Simulation summary

Pb6SSe2Te3 [C2/m], +2.4% biaxial strain in the (001) plane
functional: DFT-LDA
remark: doubtful: the gap is so narrow that the bands may be inverted
mean electron mass: 0.11 m_e

ordered AlP0.75Sb0.25 [Cm], +3.6% [010]/[001] shear strain
functional: WC
mean electron mass: 0.32 m_e

Cl6Cs2PbSn [P4/mmm], (001) in-plane biaxial strain of -1%
functional: DFT (PBE)
mean electron mass: 0.22 m_e

CdZnW2O8 [P2]
functional: TPSS
remark: doubtful
mean electron mass: 1.98 m_e

AsBaCaLuO6 [F-43m]
functional: r2SCAN meta-GGA
mean electron mass: 0.39 m_e

ordered PbZr0.5Ti0.5O3 [P4mm], (001) in-plane biaxial strain of -0.5%
functional: DFT-LDA
remark: doubtful
mean electron mass: 0.79 m_e

BrCrO, ultrathin sheet, biaxial strain ε_∥ = -1.5%
functional: optB86b-vdW
mean electron mass: 0.95 m_e

MgZn7O8 [Pm], -1.5% uniaxial strain along [001], other dimensions held
functional: WC
mean electron mass: 0.18 m_e

Ta2O5 [Cmmm]
functional: GLLB-SC
remark: doubtful
mean electron mass: 0.55 m_e

3C-GaP, (110) in-plane biaxial strain of +2%
functional: DFT (PBEsol)
mean electron mass: 0.19 m_e
measured: unstrained GaP (F-43m): electron mass = 0.35 m_e (298 K)

SnSiGeO6 [P1], +0.8% biaxial strain in the (010) plane
functional: DFT-LDA
mean electron mass: 0.47 m_e

Al3Ga2In2P7 [I-4m2], -2% uniaxial deformation along [001]
functional: DFT-LDA
mean electron mass: 0.33 m_e